Simulation summary

r²SCAN predicts that RaHg5 in P6/mmm has an energy width ΔE of the hyperbolic window of 0.00 eV and an average interband ε₂ between 800 and 2500 nm of 26.
r²SCAN predicts that Zr2Ir3Al in P63/mmc has an energy width ΔE of the hyperbolic window of 0.00 eV and an average interband ε₂ between 800 and 2500 nm of 43.
r²SCAN gives La2Au3Al in Pmm2 an energy width ΔE of the hyperbolic window of 0.00 eV and an average interband ε₂ between 800 and 2500 nm of 45.
r²SCAN gives SrNi3Zn9 in C2/m an energy width ΔE of the hyperbolic window of 0.00 eV and an average interband ε₂ between 800 and 2500 nm of 45.
r²SCAN predicts that BaCa3Rh in Imm2 has an energy width ΔE of the hyperbolic window of 0.00 eV and an average interband ε₂ between 800 and 2500 nm of 32.
r2SCAN+rVV10 gives Ag5GeTe6 in C2/m an energy width ΔE of the hyperbolic window of 0.00 eV and an average interband ε₂ between 800 and 2500 nm of 40.
r²SCAN gives Ba2Ag3Sn5 in P-4m2 an energy width ΔE of the hyperbolic window of 0.00 eV and an average interband ε₂ between 800 and 2500 nm of 31.
r²SCAN predicts that Sr2Zn5Ga in Cmcm has an energy width ΔE of the hyperbolic window of 0.00 eV and an average interband ε₂ between 800 and 2500 nm of 48.